Computed values

reduced-density amorphous InGaZnO₄ (ρ = 5.53 g cm⁻³), O atom (bonded to 2 In and 1 Ga; to 2 In and 2 Ga without the defect; 3.15 Å from the defect) at interstitial H (charge +1; as a hydroxyl; nearest metals Zn at 2.5 Å, Ga at 2.5 Å, Zn at 2.5 Å, Ga at 2.7 Å and Zn at 3.0 Å); DFT-r2SCAN (remark: not checked against measurements; a learned potential made the glass; without the cell's charged background, about 0.2 eV higher per unit of positive charge; with the core hole its sign may differ); ΔEB(O 1s, initial state) with respect to the pristine-film O average 0.38 eV; initial-state chemical shift of the O 1s XPS binding energy from the same atom's defect-free value 0.05 eV